Simulation summary

[LAK on r2SCAN geometries] low-density a-InGaZnO4 (ρ = 5.53 g/cm³), O atom (bonded to 3 Ga; 2.81 Å from the defect) at an O vacancy holding one H (charge +1; as H on metal; the missing O was bonded to 1 In, 1 Ga and 2 Zn; nearest metals Ga at 1.9 Å, Zn at 2.0 Å, In at 2.3 Å, Zn at 2.6 Å and Ga at 3.5 Å) (remark: such values missed their lab check; a learned potential made the glass): quadrupole coupling C_Q of ¹⁷O = 4.45 MHz